Simulation summary

| Compound | Space group | System | Functional | Largest atomic spin magnetic moment [μB] |
|---|---|---|---|---|
| LaCmBr₃Cl₃ | P6̄ | under uniaxial strain of -3% in the [112̄0] direction | HSE06 | 6.788 |